Simulation summary

CsGe3As3 [Pnma] was studied in r2SCAN+rVV10, where its net magnetization equals 0.00 μ_B/atom.

Within AFQMC on the volume (with the RPA's size correction), BaBe2P2 [I4/mmm] is found to have a bulk modulus from auxiliary-field quantum Monte Carlo of 76.6 GPa, a V0 (AFQMC) of 17.86 Å³/atom and a ΔV/V (AFQMC − DFT) of -1.3 %.

SrLa2Y2O7 [Cmc21] was studied in HSE, where its theoretical band gap Eg equals 5.81 eV.

NdTiGe [P4/nmm] was studied in PBEsol+DMFT at 600 K with a fixed double counting, paramagnetic (remark: 4f levels left out; 4f moments left out), where its paramagnetic DMFT band gap equals 0.0 eV, its effective mass enhancement from dynamical mean-field theory equals 1.27, its linear specific-heat coefficient γ (DMFT, per f.u.) equals 14.7 mJ/(mol K²), its highest DMFT-calculated instantaneous local moment along the quantization axis equals 1.67 Bohr magnetons and its largest screened local moment along one axis from paramagnetic DMFT equals 0.43 Bohr magnetons.

Within r²SCAN, CuCrRhSe4 [Imma] is found to have a shear modulus G of 29 GPa and an elastic modulus of 80 GPa.

Within r²SCAN, Ba2S3 [I4_1md] is found to have a density of 4.22 g/cm³, an E_hull (compound itself excluded from the hull) of 49 meV/atom and a crystal binding energy relative to isolated atoms of 4.51 eV/atom. Experimentally, it has a density of 4.13 g/cm³ (single crystal, X-ray density, X-ray diffraction).

Ba3PbCl4F4 [P4mm] was studied in r²SCAN, where its E_form equals -3.23 eV/atom.

Within HSE, Ca4P2O [I4/mmm] is found to have a theoretical band gap Eg of 2.05 eV.

NaLiV2O6 [C2/c] was studied in r²SCAN, where its net magnetization equals 0.00 μ_B/atom.

YAuS2 [P6_3/mmc] was studied in HSE, where its theoretical minimum vertical gap between the valence and conduction bands equals 3.18 eV, its theoretical electronic band gap Eg with SOC included equals 2.54 eV, its density equals 5.40 g/cm³ and its E_hull (compound itself excluded from the hull) equals 26 meV/atom.

Li3TmNi8 [R3m] was studied in the RPA on the volume (on r2SCAN's orbitals), where its RPA atomic volume equals 13.13 Å³/atom.

paralammerite (copper(II) arsenate) was studied in r2SCAN+U, where its bulk elastic modulus equals 97 GPa.

Within r²SCAN, Sc2Mo [P4/nmm] is found to have a bulk elastic modulus of 81 GPa.

Within r²SCAN, NdMn2Ge2 [I4/mmm] is found to have an E_form of -0.63 eV/atom.

Within GGA-PBEsol, the (111) surface of BaN2 [C2/c] is found to have a vacuum work function of 2.06 eV.

Within r²SCAN, Ir3Si2 [P-3m1] is found to have a density of 14.89 g/cm³, an E_hull (compound itself excluded from the hull) of -66 meV/atom, a crystal binding energy relative to isolated atoms of 6.82 eV/atom and a DOS at the Fermi level of 0.20 per eV per atom. Measurements on Ir3Si2 (hexagonal, P63/mmc) find a density of 15.22 g/cm³.

Within r²SCAN, Sr3Sc4O9 [R3] is found to have a volume of 13.7 Å³/atom.

BaSr2Y2Cu2PtO10 [Cm] was studied in r2SCAN+U, where its shear modulus G equals 52 GPa and its elastic modulus equals 135 GPa.

Cd5TeSe4 [P3m1] was studied in r²SCAN, where its density equals 5.55 g/cm³, its E_hull (compound itself excluded from the hull) equals 12 meV/atom and its crystal binding energy relative to isolated atoms equals 2.49 eV/atom.

Within derived from G0W0 from HSE06, NaCl-type barium oxide is found to have a one-shot GW bandgap correction ΔEg on top of HSE06 of 0.98 eV.

The (112) surface of CaCuO2 [P4/mmm] was studied in r²SCAN, where its surface formation energy equals 1.11 J m-2.

AgZnGaTe3 [Cm] was studied in r2SCAN+rVV10, where its volume equals 29.6 Å³/atom.

Within HSE, Ba2Sc2O5 [Pbam] is found to have a theoretical band gap Eg of 4.19 eV.

Ta4AlC3 [P63/mmc] (compare: mixture) was studied in RPBE, where its Eg (RPBE) equals 0.00 eV. Experiment gives it a band gap of 0 eV (β, metallic, no gap).

Fe3Rh [P-6m2] was studied in PBEsol+DMFT at 600 K with a fixed double counting, where its DMFT magnetic-ion character of the band-edge states (lesser of the two edge values, 0 if there is no gap or a broad band defines it) equals 0.00 %.

Within r²SCAN, Pd7Sn [Fm-3m] is found to have a net magnetization of 0.00 μ_B/atom.

Within r2SCAN+rVV10, Li5Hf3Se8 [P4_332] is found to have a density of 6.27 g/cm³, an E_hull (compound itself excluded from the hull) of 18 meV/atom, a crystal binding energy relative to isolated atoms of 4.61 eV/atom and a DOS at the Fermi level of 0.32 per eV per atom.

Within r²SCAN, LaMg3H8 [Pm-3m] is found to have an E_form of -0.28 eV/atom.

The (11-24) surface of NiAs-type manganese selenide [P6_3/mmc] was studied in r²SCAN, where its ionisation energy equals 5.01 eV.

Ca4NH5 [Immm] was studied in r2SCAN+rVV10, where its shear modulus G equals 31 GPa and its elastic modulus equals 76 GPa.

bismuth cobaltite [Pnma] was studied in r2SCAN+U, where its shear modulus G equals 69 GPa and its elastic modulus equals 181 GPa.

K3AsSe3 [P2_13] was studied in r2SCAN+rVV10, where its volume equals 31.9 Å³/atom.